DFT results

We ran rev-vdW-DF2//r2SCAN+rVV10 on the reaction SiMe3(NMe2) → SiMe3* + NMe2* (dissociative adsorption) on bare wurtzite ZnO(10-10) (1.34 nm² cell) (remark: not checked against measurements) and found that its reactant adsorption energy (negative if bound) is -1.44 eV and its reaction energy ΔE, separated reactants → product, at the most favorable site found is -1.41 eV.
We ran r2SCAN+rVV10 on the reaction SiH4(g) → SiH3* + H* (dissociative adsorption) at facing atoms of two dimer rows (bare Si and bare Si) on 2×1 reconstruction of the clean Si(001) surface (2.36 nm² cell) (remark: not checked against measurements) and found that its reactant adsorption energy (negative if bound) is -0.43 eV.
We ran ωB97M-V//r2SCAN+rVV10 on the ligand transfer F* + AlCl3 → Cl* + AlFCl2, which hands Cl to a top Ga atom (originally bonded to 3 F and 2 O) on fluorine-passivated β-Ga2O3(010) with 11.6 fluorine atoms per nm² (1.37 nm² cell) (remark: not checked against measurements; the surface is metastable, as it has a lower form) and found that its reactant adsorption energy before reaction (negative means binding) is -2.47 eV, its ΔE (separated reactants → separated products) is -0.61 eV, its energy change from the separated reactants to the products as adsorbed, desorption not included is -2.58 eV and its energy of the desorbed gaseous product relative to its adsorbed state is 1.97 eV.
We ran r2SCAN+rVV10 on the ligand transfer F* + SiCl2(CH3)2 → Cl* + SiFCl(CH3)2, which hands Cl to a top Al atom (originally bonded to 5 F) on amorphous-state AlF3 (1.39 nm² cell) (remark: not checked against measurements; one site of one small amorphous model) and found that its reactant adsorption energy before reaction (negative means binding) is -1.12 eV, its ΔE (separated reactants → separated products) is -0.15 eV, its energy change from the separated reactants to the products as adsorbed, desorption not included is -0.56 eV and its energy of the desorbed gaseous product relative to its adsorbed state is 0.42 eV.
We ran RPBE//r2SCAN+rVV10 on the reaction O-H* + MoO2Cl2 → O-MoO2Cl* + HCl (first ligand exchange) on amorphous HfO2 with 6.7×10¹⁴ OH/cm² (1.19 nm² cell) (remark: not checked against measurements; one patch of a glass that a learned potential made) and found that its reactant adsorption energy (negative if bound) is -0.06 eV and its energy of the separated products relative to the separated reactants, at the best site found is 0.06 eV.
When the reaction SnCl2(g) → SnCl2* (addition to dangling bonds; the Sn atom bridges the two sites) at the two atoms of one dimer (bare Ge and bare Ge) on otherwise H-terminated Si(001)-(2×1) (2.36 nm² cell) is calculated with HSE06-D3(BJ)//r2SCAN+rVV10 with a ωB97M-V cluster correction (remark: not checked against measurements; one of the step's bonds has already formed), the E_ads before reaction (negative = bound) is -1.32 eV.
When the ligand transfer F* + SiCl3(CH3) → Cl* + SiFCl2(CH3), which hands Cl to a top Si atom (originally bonded to 3 O and 1 F) on low-cristobalite SiO2(101) with 4.9 F per nm² (1.63 nm² cell) is calculated with r2SCAN+rVV10 (remark: not checked against measurements), the reactant adsorption energy before reaction (negative means binding) is -0.39 eV, the ΔE (separated reactants → separated products) is 0.02 eV, the energy change from the separated reactants to the products as adsorbed, desorption not included is -0.28 eV and the energy of the desorbed gaseous product relative to its adsorbed state is 0.30 eV.
When the reaction PH3(g) → PH2* + H* (dissociative adsorption) at the two atoms of one dimer (bare Ge and bare Ge) on otherwise H-covered Ge(001)-2×1 (2.56 nm² cell) is calculated with rev-vdW-DF2//r2SCAN+rVV10 (remark: not checked against measurements), the reactant adsorption energy (negative if bound) is -0.81 eV and the ΔE_rxn from the separated reactants to the product is -1.35 eV.
We ran HSE06-D3(BJ)//r2SCAN+rVV10 with a CCSD(T) cluster correction on the etch step (*N)2(*NH)Si(SH) + H2O(g) → (*N)2Si(OH)(SH)···*NH2 (H2O adding across the Si-N back bond (to *NH)) on (0001) face of beta-Si3N4 carrying 6.0 NH2 and 6.0 NH groups per square nanometer (1.50 nm² cell) (remark: not checked against measurements) and found that its E_ads of the reactant (negative if bound) is -0.39 eV and its reaction energy ΔEr (product relative to isolated reactants) is 0.82 eV.
We ran rev-vdW-DF2//r2SCAN+rVV10 on the reaction H(g) + H* → H2(g) (abstraction by a radical) at a surface N atom on H-covered GaN(000-1) surface (H on three top atoms in four, 1.05 nm² cell) (remark: not checked against measurements) and found that its reactant adsorption energy (negative if bound) is -0.11 eV, its energy of the separated products relative to the separated reactants is -0.05 eV, its E_rxn with the gaseous product still adsorbed, relative to the separated reactants is -0.13 eV and its energy needed to release the adsorbed product into the gas phase is 0.08 eV.
We ran r2SCAN+rVV10 on the reaction N2H4 → NHNH2* + H* (dissociative adsorption) on clean iridium (111) surface (1.02 nm² cell) (remark: not checked against measurements) and found that its reactant adsorption energy (negative if bound) is -1.85 eV, its ΔE_rxn from the separated reactants to the product is -1.73 eV and its reaction energy ΔE, separated reactants → product, at the most favorable site found is -2.16 eV.
We ran rev-vdW-DF2//r2SCAN+rVV10 on the etch step *Ti + *OH + HBr(g) → *Ti-Br + H2O(g) (HBr turning OH into H2O) on hydroxylated anatase TiO2(001), with 4.7 terminal OH per nm² (1.28 nm² cell) (remark: not checked against measurements) and found that its reactant adsorption energy before reaction (negative means binding) is -0.41 eV, its ΔE (separated reactants → separated products) is 1.13 eV and its energy change from the separated reactants to the products as adsorbed, desorption not included is -0.51 eV.